Computed values

With HSE06, we obtain for W<sub>3</sub>PN<sub>2</sub> [R32] (remark: doubtful: it includes the strain energy of another functional's geometry) a mixing enthalpy with respect to P-6m2 WN and P-6m2 WP of 279.6 meV/atom.